DFT results

transition-state theory on optB88-vdW//r2SCAN+rVV10 gives the reaction Ru(cymene)(chd·H)* + H2 → RuH(cymene)* + chd·H2 on Si(100)-(2×1), with one H on each dimer atom, carrying the product of Si-H* + Ru(cymene)(chd) → Si-Ru(cymene)(chd·H)* (1.18 nm² cell, gas at 10 Pa) (remark: not checked against measurements; a lower path may exist; the precursor's own reaction is doubtful; the saddle may be that of another motion) an Arrhenius activation energy of the reaction from the adsorbed state at 250 °C of 0.98 eV, a log k (base 10, k in s⁻¹) for the surface reaction from the adsorbed state at 250 °C of 2.8, a log10 of the back-reaction rate constant in s⁻¹ at 250 °C of 5.0 and a log10 of the reaction probability per surface collision at 250 °C of -9.0.
transition-state theory on r2SCAN+rVV10 predicts that MoCl5 adsorbed on a full inhibitor layer of phenylphosphonic acid (bound by PhPO3H2 + OH* → PC6H6O3* + H2O; 3.6 per nm²) on amorphous Al2O3 with 7.2×10¹⁴ OH/cm² (1.11 nm² cell, gas at 10 Pa) (remark: not checked against measurements; one patch of a glass that a learned potential made; the slab has a lower form; with estimated vibrations) has a log10 of the fractional coverage of physisorbed or chemisorbed intact molecules in equilibrium with the gas at 400 °C, not counting reactions of -6.4.
transition-state theory on ωB97M-V//r2SCAN+rVV10 gives bis(ethylcyclopentadienyl)ruthenium adsorbed on a full inhibitor layer of octylphosphonic acid (bound by OctPO3H2 + OH* → PC8H18O3* + H2O; 4.1 per nm²), less one molecule per cell, on amorphous SiO2 with 4.1×10¹⁴ OH/cm² (1.45 nm² cell, gas at 10 Pa) (remark: not checked against measurements; one patch of a glass that a learned potential made; the reference layer relaxed to a lower form; the slab has a lower form; with estimated vibrations) a log10 of the fractional coverage of physisorbed or chemisorbed intact molecules in equilibrium with the gas at 250 °C, not counting reactions of -6.9.
transition-state theory on rev-vdW-DF2//r2SCAN+rVV10 predicts that the reaction MoCl5 → MoCl4* + Cl* at a full inhibitor layer of (dimethylamino)dimethyl(3,3,3-trifluoropropyl)silane (bound by SiMe2(C2H4CF3)(NMe2) → SiC6H13NF3* + CH3*; 1.3 per nm²), less one molecule per cell, on clean W(110) (1.48 nm² cell, gas at 10 Pa) (remark: not checked against measurements; a higher saddle may lie on the way; an unconfirmed saddle; other bonds change too; with estimated vibrations) has a log10 of the site-normalized net reaction rate in s⁻¹ at 250 °C, with competing channels neglected of 4.1, a log10 of the site-normalized net reaction rate in s⁻¹ at 400 °C, with competing channels neglected of 4.1 and a log10 of the site-normalized net reaction rate in s⁻¹ at 550 °C, with competing channels neglected of 4.0.
r2SCAN+rVV10 gives the reaction O-H* + Ru(EtCp)2 → O-Ru(EtCp)* + EtCpH (Ru(EtCp)2 = bis(ethylcyclopentadienyl)ruthenium) at a full inhibitor layer of pyridine (bound by pyridine → pyridine*; 1.9 per nm²) on disordered RuO2/Ru(0001) with 3.8 OH nm⁻², a stand-in for ruthenium's native oxide (1.57 nm² cell) (remark: an unconfirmed saddle; one patch of a glass that a learned potential made; the reference layer relaxed to a lower form) a reacting H–C bond distance at the saddle point of 1.34 Å, a reacting Ru–O bond distance at the saddle point of 2.14 Å, a reacting O–H bond distance at the saddle point of 1.30 Å, a d(Ru–C)_TS, shortest of 5 reacting pairs of 2.36 Å and a rTS(Ru–C), longest of 5 reacting contacts of 3.61 Å.
transition-state theory on r2SCAN+rVV10 (no better than guessing on published processes) gives the initial uptake of dicarbonyl(cyclopentadienyl)(ethyl)ruthenium with no inhibitor on bare TiN(100) vs. a-SiO2, σ(OH) = 4.1 nm⁻² (precursor at 10 Pa) (remark: this method missed its lab check on sticking probabilities; first steps on ideal surfaces, not a film's selectivity; one patch of a glass that a learned potential made; the limits are for a further step that takes 1 s or no time; the slab has a lower form; this approach missed its lab check on selectivity; uptake on SiO2 is rough; uptake on TiN(100) may be too high) a lower bound on log₁₀(r_TiN(100)/r_SiO2) at 250 °C of 4.7, a lower bound on log₁₀(r_TiN(100)/r_SiO2) at 350 °C of 4.1, an upper-bound log10 uptake-rate ratio TiN(100)/SiO2 at 250 °C of 6.1 and an upper-bound log10 uptake-rate ratio TiN(100)/SiO2 at 350 °C of 5.6.
transition-state theory on rev-vdW-DF2//r2SCAN+rVV10 gives the reaction O-H* + ZnEt2 → O-ZnEt* + C2H6 (ZnEt2 = diethylzinc) on amorphous HfO2 with 6.7×10¹⁴ OH/cm² (1.19 nm² cell, gas at 10 Pa) (remark: this method missed its lab check on sticking probabilities; one patch of a glass that a learned potential made) an Arrhenius activation energy of the reaction from the adsorbed state at 250 °C of 0.47 eV, a log k (base 10, k in s⁻¹) for the surface reaction from the adsorbed state at 250 °C of 7.5, a log10 of the back-reaction rate constant in s⁻¹ at 250 °C of -2.6 and a log10 of the reaction probability per surface collision at 250 °C of -3.4.
transition-state theory on r2SCAN+rVV10 predicts that MoF6 adsorbed on a full inhibitor layer of 3-hexyne (bound by hexyne → C6H9* + ½ H2; 3.3 per nm²) on clean Mo(110) (1.54 nm² cell, gas at 10 Pa) (remark: not checked against measurements; it binds more strongly between the inhibitors; the adsorbed precursor is ionized, so this holds only at about one per cell; with estimated vibrations) has a log10 of the fractional coverage of physisorbed or chemisorbed intact molecules in equilibrium with the gas at 400 °C, not counting reactions of -1.1.
ωB97M-V//r2SCAN+rVV10 gives the reaction Ru(dmbd)(CO)3 → RuC9H10O3* (in which the surface's O-H bond parts; Ru(dmbd)(CO)3 = tricarbonyl(2,3-dimethylbutadiene)ruthenium) on hydroxylated hexagonal La2O3(0001), with 10.0 OH per nm² (1.20 nm² cell) (remark: r2SCAN+rVV10 missed its lab check on barriers; the slab has a lower form; the surface has many forms, and lower ones may exist) an Ea from the adsorbed state of 0.76 eV and an apparent barrier (transition state vs. separated reactants) of -0.10 eV.
transition-state theory on r2SCAN+rVV10 gives RuO4 adsorbed on a full inhibitor layer of butyl(dimethylamino)dimethylsilane (bound by SiMe2(nBu)(NMe2) → SiC8H20N* + ½ H2; 1.3 per nm²) on clean Cu(111) (1.48 nm² cell) (remark: not checked against measurements; with estimated vibrations) a molecular desorption activation energy from the local Arrhenius slope at 250 °C of 4.07 eV, a log10(ν_des / s⁻¹) for desorption of the intact molecule at 250 °C of 17.0, a log10 k_des (k_des in s⁻¹) for desorption of the intact molecule at 150 °C of -31.4, a log10 k_des (k_des in s⁻¹) for desorption of the intact molecule at 250 °C of -22.2 and a log10 k_des (k_des in s⁻¹) for desorption of the intact molecule at 350 °C of -15.9.
transition-state theory on rev-vdW-DF2//r2SCAN+rVV10 predicts that pentakis(dimethylamido)tantalum adsorbed on a full inhibitor layer of bis(dimethylamino)dimethylsilane (bound by SiMe2(NMe2)2 → SiC4H12N* + C2H6N*; 1.3 per nm²) on distorted cubic TaN(100), bare (1.54 nm² cell) (remark: not checked against measurements; its electronic state is in doubt; the ideal slab's distortion is peculiar to this cell; with estimated vibrations) has a log10 k_des (k_des in s⁻¹) for desorption of the intact molecule at 150 °C of 12.0.
transition-state theory on rev-vdW-DF2//r2SCAN+rVV10 predicts that MoCl5 adsorbed on a full inhibitor layer of pentanenitrile (bound by BuCN → C5H8N* + ½ H2; 2.8 per nm²), less one molecule per cell, on clean (100) surface of TiN (1.78 nm² cell, gas at 10 Pa) (remark: not checked against measurements; its electronic state is in doubt; with estimated vibrations) has a log10 of the fractional coverage of physisorbed or chemisorbed intact molecules in equilibrium with the gas at 400 °C, not counting reactions of 0.0.
transition-state theory on rev-vdW-DF2//r2SCAN+rVV10 gives the reaction Ru(dmbd)(CO)3 → Ru(dmbd)(CO)2* + CO* (Ru(dmbd)(CO)3 = tricarbonyl(2,3-dimethylbutadiene)ruthenium) on bare W-terminated (0001) surface of WC (0.88 nm² cell, gas at 10 Pa) (remark: this method missed its lab check on sticking probabilities; a lower path may exist; other bonds change too; the product can fall back, so it assumes a further step that takes 1 s) a log10 of the site-normalized net reaction rate in s⁻¹ at 150 °C, with competing channels neglected of -1.7, a log10 of the site-normalized net reaction rate in s⁻¹ at 250 °C, with competing channels neglected of -1.2, a log10 of the site-normalized net reaction rate in s⁻¹ at 350 °C, with competing channels neglected of -0.9 and a log10 of the site-normalized net reaction rate in s⁻¹ at 450 °C, with competing channels neglected of -0.6.
ωB97M-V//r2SCAN+rVV10 gives the reaction Mo(CO)6 → Mo(CO)5* + CO on Si0.5Ge0.5(100) terminated with OH on the Si atom and H on the Ge atom of every dimer, on alternate sides of the row (1.22 nm² cell) (remark: not checked against measurements; one random arrangement of the alloy) a ΔE, separated reactants → adsorbed products of 0.08 eV, a ΔE_rxn (separated reactants → separated products) of 0.28 eV and an energy required to desorb the gaseous product of 0.20 eV.
transition-state theory on HSE06-D3(BJ)//r2SCAN+rVV10 (no better than guessing on published processes) gives the initial uptake of tricarbonyl(2,3-dimethylbutadiene)ruthenium with no inhibitor on Si(100)-(2×1), with one NH2 and one H on each dimer, and every NH2 on the same side of the row versus methylated amorphous SiO2 (a model of SiOCH), with 2.8 Si-CH3 and 1.4 OH per nm² (precursor at 10 Pa) (remark: r2SCAN+rVV10 missed its lab check on sticking probabilities; first steps on ideal surfaces, not a film's selectivity; one patch of a glass that a learned potential made; the limits are for a further step that takes 1 s or no time; the slab may have a lower form; this approach missed its lab check on selectivity; uptake on SiOCH may be too low) a lower limit of log10 of the uptake rate on nitrided Si over that on SiOCH at 250 °C of -3.4, a lower limit of log10 of the uptake rate on nitrided Si over that on SiOCH at 350 °C of -2.5, an upper limit on the log10 ratio of the uptake rate on nitrided Si to that on SiOCH at 250 °C of -1.2 and an upper limit on the log10 ratio of the uptake rate on nitrided Si to that on SiOCH at 350 °C of 0.4.
optB88-vdW//r2SCAN+rVV10 predicts that the reaction C11H19O2* + H2O → Hthd + OH* at a full inhibitor layer of 2,2,6,6-tetramethyl-3,5-heptanedione (enol) (bound by Hthd → C11H19O2* + ½ H2; 1.9 per nm²) on clean Ru(0001) (1.57 nm² cell) (remark: r2SCAN+rVV10 missed its lab check on layers' densities and losses; the reference surface relaxed to a lower form) has an Ea from the adsorbed state of 0.53 eV, an apparent barrier (transition state vs. separated reactants) of -0.70 eV, a ΔE, separated reactants → adsorbed products of -0.74 eV, a ΔE_rxn (separated reactants → separated products) of 0.50 eV and an energy required to desorb the gaseous product of 1.24 eV.
HSE06-D3(BJ)//r2SCAN+rVV10 predicts that the reaction C6H11* + H2 → C6H12 + H* at a full inhibitor layer of 3-hexyne (bound by hexyne + H* → C6H11*; 2.7 per nm²) on amorphous WO3 with an OH density of 4.1 nm⁻², as a model of native W oxide (1.46 nm² cell) (remark: r2SCAN+rVV10 missed its lab check on layers' densities and losses; an approximate top, which may be no true saddle; one patch of a glass that a learned potential made) has an Ea from the adsorbed state of 2.75 eV and an apparent barrier (transition state vs. separated reactants) of 2.71 eV.
transition-state theory on r2SCAN+rVV10 predicts that the reaction CoCp2 → C10H9Co* + H* (by C-H scission; CoCp2 = bis(cyclopentadienyl)cobalt) at a full inhibitor layer of aniline (bound by aniline → C6H6N* + ½ H2; 2.0 per nm²), less one molecule per cell, on clean Co(0001) (1.47 nm² cell, gas at 10 Pa) (remark: not checked against measurements; an unconfirmed saddle; its electronic state is in doubt; with estimated vibrations) has a log10 of the back-reaction rate constant in s⁻¹ at 250 °C of 2.1.
HSE06-D3(BJ)//r2SCAN+rVV10 gives H2 adsorbed on a full inhibitor layer of ethanol (bound by EtOH + OH* → C2H5O* + H2O; 4.5 per nm²) on hydroxylated monoclinic ZrO2(-111), with 4.5 bridging OH per nm² (1.33 nm² cell) (remark: r2SCAN+rVV10 missed its lab check on layers' densities and losses) an adsorption energy for molecular (undissociated) adsorption, negative if favorable of -0.14 eV.
r2SCAN+rVV10 predicts that the reaction [C6H5O]* + Ru(tmm)(CO)3 → [C6H5O]Ru(tmm)(CO)2* + CO (Ru(tmm)(CO)3 = tricarbonyl(trimethylenemethane)ruthenium) at a full inhibitor layer of phenol (bound by phenol → C6H5O* + H*; 1.7 per nm²) on amorphous Si3N4 with 4.3 NH2 and 4.3 NH per nm² (1.16 nm² cell) (remark: not checked against measurements; a product has no bond to the surface, and might desorb; its edge-sharing tetrahedra may be unusually reactive; one patch of a glass that a learned potential made; the slab has a lower form) has a ΔE, separated reactants → adsorbed products of 1.01 eV and a ΔE_rxn (separated reactants → separated products) of 1.20 eV.
transition-state theory on ωB97M-V//r2SCAN+rVV10 predicts that the reaction Ge-H* + PH2(tBu) → Ge-tBu* + PH3 (PH2(tBu) = (tert-butyl)phosphine) on H/Ge(100)-(2×1) at one H per dimer atom (1.28 nm² cell, gas at 10 Pa) (remark: r2SCAN+rVV10 missed its lab check on sticking probabilities; from a constrained structure, not a true saddle; with estimated vibrations) has a log10 of the site-normalized net reaction rate in s⁻¹ at 150 °C, with competing channels neglected of -26.4, a log10 of the site-normalized net reaction rate in s⁻¹ at 250 °C, with competing channels neglected of -21.4, a log10 of the site-normalized net reaction rate in s⁻¹ at 350 °C, with competing channels neglected of -18.0 and a log10 of the site-normalized net reaction rate in s⁻¹ at 450 °C, with competing channels neglected of -15.5.
transition-state theory on optB88-vdW//r2SCAN+rVV10 gives the reaction HfCl4 → HfCl3* + Cl* at a full inhibitor layer of butanethiol (bound by BuSH → C4H9S* + ½ H2; 7.0 per nm²) on clean Rh(111) (0.99 nm² cell, gas at 10 Pa) (remark: not checked against measurements; a surface atom is drawn up, over an unknown barrier; from a constrained structure, not a true saddle; its electronic state is in doubt; r2SCAN+rVV10's magnetism here may be an artefact; the top may be a constrained point on the way into the layer; with estimated vibrations) a log k (base 10, k in s⁻¹) for the surface reaction from the adsorbed state at 250 °C of -38.3.
transition-state theory on rev-vdW-DF2//r2SCAN+rVV10 predicts that the reaction Ru(C6H6)(chd·H)* + H2 → RuH(C6H6)(chd·H)* + H* (with that H on an atom that held the fragment) on amorphous TiO2 surface with an OH density of 4.1 nm⁻² and chemisorbed O-Ru(C6H6)(chd·H)* formed when Ru(C6H6)(chd) reacts at O-H* with H transferred to the chd ligand (1.46 nm² cell, gas at 10 Pa) (remark: not checked against measurements; a lower path may exist; one patch of a glass that a learned potential made; with estimated vibrations) has a log k (base 10, k in s⁻¹) for the surface reaction from the adsorbed state at 250 °C of 1.7.